BaZr2O5 [Cmcm] by r²SCAN => bulk modulus B0 146 GPa
Sr₄MnTi₃O₁₂ [Im3̄m, No. 229] by r2SCAN+U => bulk modulus B0 189 GPa
CaCu2Ga2 [P4/nmm] by r²SCAN => bulk modulus B0 80 GPa
RbIn5S8 [C2/m] by r2SCAN+rVV10 => bulk modulus B0 48 GPa